Calculated properties

r2SCAN + spin-orbit coupling predicts that Bi$_{2}$MnF$_{8}$ (C2/m) has an orbital moments (spins along [0.97 −0.02 1], Mn) of 0.002 μB and an orbital moments (spins along [0 1 0.10], Mn) of 0.002 μB.